We ran PBEsol on a single Zn atom adsorbed on Rh(111) and found that its shortest distance to an Rh atom at the transition state of the lowest-barrier hop is 2.42 Å, its transition-state height above the clean surface's topmost atom, for the lowest-barrier hop is 1.98 Å, its Bader charge at the saddle point for the most favorable hop is 0.34 e and its adatom spin moment magnitude (Hirshfeld) at the lowest-barrier hopping saddle point is 0.00 Bohr magnetons.